Calculated properties

compound; system; theory; remark; result
Al(CH3)Cl2/Ni(111) adsorption system; -; RPBE//rev-vdW-DF2; "the same calculation in rev-vdW-DF2 missed its lab check; a bond is so stretched that an adsorbate may be little more than its pieces; some starts fell apart, so it may be short-lived"; "adsorption energy, with more negative values meaning stronger binding -0.52 eV; energy of formation from Al(s), CH4(g), HCl(g) and H2(g) -1.94 eV"
SiMe3(NMe2) adsorbed on Si0.5Ge0.5(100), with OH on each dimer's Si and H on its Ge, on alternate sides of the row; molecular adsorbate, areal density 0.82 nm⁻²; ωB97M-V//r²SCAN+rVV10; "not checked against measurements; one random arrangement of the alloy"; E_ad (negative values indicate attraction to the surface) -0.83 eV
HfCp(NMe2)3 adsorbed on α-cristobalite SiO2(101) with 2.4 OSiMe3 and 2.4 OH per nm²; coverage 0.61 per nm², intact; ωB97M-V//r²SCAN+rVV10; "not checked against measurements; distant slab atoms move, so it may depend on the cell's size; one of several forms of this termination"; E_ad (negative values indicate attraction to the surface) -0.90 eV
P(NMe2)3 adsorbed on bare Cu(111); molecular adsorbate, areal density 1.14 nm⁻²; r²SCAN+rVV10; this method missed its lab check; E_ad (negative values indicate attraction to the surface) -1.73 eV
atomic O adsorbed on bare GaAs(110); coverage 0.74 per nm²; RPBE-D3//r²SCAN+rVV10; "the same calculation in r2SCAN+rVV10 missed its lab check; a bond of the surface opens"; "E_ad (negative values indicate attraction to the surface) -4.19 eV; adsorption energy relative to ½ O2 -1.29 eV"
B2H6 adsorbed on amorphous Al2O3 (F: 7.2 nm⁻²); molecular adsorbate, areal density 0.90 nm⁻²; rev-vdW-DF2//r²SCAN+rVV10; "not checked against measurements; one small patch, and a learned potential made the glass; the surface is metastable, as it has a lower form"; E_ad (negative values indicate attraction to the surface) -0.50 eV
Ta(NtBu)(NEt2)3 adsorbed on bare Ru(0001); coverage 0.63 per nm², intact; rev-vdW-DF2; the same calculation in r2SCAN+rVV10 missed its lab check; E_ad (negative values indicate attraction to the surface) -2.77 eV
CF3COOH on clean α-MoO3(010); molecular adsorbate, areal density 0.77 nm⁻²; r²SCAN+rVV10; not checked against measurements; E_ad (negative values indicate attraction to the surface) -0.52 eV
AlCl3/Mo(321) adsorption system; -; RPBE//rev-vdW-DF2; "the same calculation in rev-vdW-DF2 missed its lab check; some starts fell apart, so it may be short-lived"; "adsorption energy, with more negative values meaning stronger binding -2.23 eV; energy of formation from Al(s), HCl(g) and H2(g) -5.12 eV"
XeF2 adsorbed on Si(100)-(2×1), with one F on each dimer atom; coverage 0.85 per nm², intact; HSE06-D3//r²SCAN+rVV10; "not checked against measurements; at best metastable, as a reacted form is lower in r2SCAN+rVV10"; E_ad (negative values indicate attraction to the surface) -0.61 eV
Pt(MeCp)Me3 adsorbed on amorphous Si3N4 with 4.3 NH2 and 4.3 NH per nm²; molecular adsorbate, areal density 0.86 nm⁻²; HSE06-D3//r²SCAN+rVV10; "not checked against measurements; one small patch, and a learned potential made the glass; the surface is metastable, as it has a lower form"; E_ad (negative values indicate attraction to the surface) -0.92 eV
Ni(dmap)2 adsorbed on Ni/Si-terminated NiSi(111); dmap: 1-dimethylamino-2-propoxide; rev-vdW-DF2; "this method missed its lab check; some starts fell apart, so it may be short-lived"; "adsorption energy, with more negative values meaning stronger binding -2.56 eV; formation energy relative to Ni(s), CH4(g), H2O(g), NH3(g) and H2(g) 7.26 eV"
Hf(NMe2)4 adsorbed on bare GaN(10-10); molecular adsorbate, areal density 0.55 nm⁻²; RPBE-D3//r²SCAN+rVV10; not checked against measurements; E_ad (negative values indicate attraction to the surface) -4.16 eV
cyclo[CH(SiI3)CHCHCHCH] in the adsorbed state on the silicon-terminated (10-11) facet of the hexagonal polymorph of MoSi2; -; r²SCAN+rVV10//rev-vdW-DF2; the same calculation in rev-vdW-DF2 missed its lab check; "adsorption energy, with more negative values meaning stronger binding -1.78 eV; formation energy relative to HI(g), SiH4(g), CH4(g) and H2(g) 2.72 eV"
tBuOH adsorbed on bare anatase TiO2(101); molecular adsorbate, areal density 0.86 nm⁻²; r²SCAN+rVV10; -; E_ad (negative values indicate attraction to the surface) -1.29 eV
atomic N adsorbed on hydroxylated hexagonal La2O3(0001), with 10.0 OH per nm²; coverage of 0.83 nm⁻²; ωB97M-V//r²SCAN+rVV10; "not checked against measurements; one of several forms of this termination; the surface is metastable, as it has a lower form; a bond of the surface opens"; "E_ad (negative values indicate attraction to the surface) -1.78 eV; adsorption energy relative to ½ N2 3.23 eV"
(CH3)3CNH2 adsorbed on Si-terminated tetragonal WSi2(112); -; rev-vdW-DF2; this method missed its lab check; "adsorption energy, with more negative values meaning stronger binding -1.41 eV; formation energy referenced to gas-phase CH4, NH3 and H2 1.19 eV"
WF6 adsorbed on bare rutile-phase SnO2(110); molecular adsorbate, areal density 0.78 nm⁻²; r²SCAN+rVV10; "not checked against measurements; partly dissociated, with a bond stretched by over 18%; depends on the slab's thickness"; E_ad (negative values indicate attraction to the surface) -1.67 eV
acetone adsorbed on fluorinated monoclinic HfO2(-111), with 18.3 F per nm²; molecular adsorbate, areal density 0.76 nm⁻²; r²SCAN+rVV10; "not checked against measurements; the surface is metastable, as it has a lower form; a bond of the surface opens"; E_ad (negative values indicate attraction to the surface) -1.48 eV
CF2 adsorbed on an isolated graphene sheet; molecular adsorbate, areal density 0.77 nm⁻²; rev-vdW-DF2//r²SCAN+rVV10; not checked against measurements; E_ad (negative values indicate attraction to the surface) -0.18 eV
IrCp(CO)2 adsorbed on Ir(211); -; optB88-vdW//rev-vdW-DF2; "the same calculation in rev-vdW-DF2 missed its lab check; a pose with a barely broken bond is lower; some starts fell apart, so it may be short-lived"; "adsorption energy, with more negative values meaning stronger binding -4.72 eV; energy of formation from Ir(s), CH4(g), H2O(g) and H2(g) 5.40 eV"
AlCl3/H:4H-SiC(000-1), with each top-layer C bonded to a single H; molecular adsorbate, areal density 1.02 nm⁻²; RPA@PBEsol//r²SCAN+rVV10; "not checked against measurements; counts from the monomer, though the vapour can be largely dimers"; E_ad (negative values indicate attraction to the surface) -0.30 eV
SiH4 on AlN(10-10) with every surface Al bonded to one F and every surface N bonded to one H; molecular adsorbate, areal density 1.08 nm⁻²; RPBE-D3//r²SCAN+rVV10; not checked against measurements; E_ad (negative values indicate attraction to the surface) -0.28 eV
Hf(NEtMe)4 adsorbed on bare cubic TaN(100), distorted; molecular adsorbate, areal density 0.65 nm⁻²; r²SCAN+rVV10; "this method missed its lab check; the thin slab distorts; the surface is metastable, as it has a lower form"; E_ad (negative values indicate attraction to the surface) -3.95 eV
clean InP(110) with adsorbed CH4; molecular adsorbate, areal density 0.68 nm⁻²; HSE06-D3//r²SCAN+rVV10; the same calculation in r2SCAN+rVV10 missed its lab check; E_ad (negative values indicate attraction to the surface) -0.25 eV
H2 adsorbed on fluorinated β-Ga2O3(010), with 2.9 terminal F and 8.7 bridging F per nm²; coverage 0.73 per nm², intact; ωB97M-V//r²SCAN+rVV10; "not checked against measurements; the surface is metastable, as it has a lower form"; E_ad (negative values indicate attraction to the surface) -0.23 eV
adsorbed SiI3CH2CHCH2 on Si-terminated NiSi2(111); -; r²SCAN+rVV10//rev-vdW-DF2; the same calculation in rev-vdW-DF2 missed its lab check; "adsorption energy, with more negative values meaning stronger binding -1.44 eV; formation energy relative to CH4(g), SiH4(g), HI(g) and H2(g) -0.36 eV"
Mo(CO)6 adsorbed on bare bixbyite In2O3(111); coverage 0.56 per nm², intact; RPBE-D3//r²SCAN+rVV10; "not checked against measurements; the gap nearly closes, so it's sensitive to the cell and method; a bond of the surface opens"; E_ad (negative values indicate attraction to the surface) -0.38 eV
SiBr3Cl adsorbed on Si-terminated ZrSi2(021) (axes c < a < b); -; RPBE//rev-vdW-DF2; the same calculation in rev-vdW-DF2 missed its lab check; "adsorption energy, with more negative values meaning stronger binding 0.35 eV; formation energy relative to HCl(g), SiH4(g), HBr(g) and H2(g) -2.30 eV"
SiH4 adsorbed on amorphous Si2N2O with 1.7 NH2, 3.4 OH and 3.4 NH per nm²; coverage 0.85 per nm², intact; r²SCAN+rVV10; "not checked against measurements; one small patch, and a learned potential made the glass; the surface is metastable, as it has a lower form"; E_ad (negative values indicate attraction to the surface) -0.30 eV
Co(iPr-amd)2 adsorbed on Si-terminated CoSi2(111); iPr-amd: N,N'-diisopropylacetamidinate; optB88-vdW//rev-vdW-DF2; the same calculation in rev-vdW-DF2 missed its lab check; "adsorption energy, with more negative values meaning stronger binding -2.85 eV; energy of formation from Co(s), CH4(g), NH3(g) and H2(g) 12.04 eV"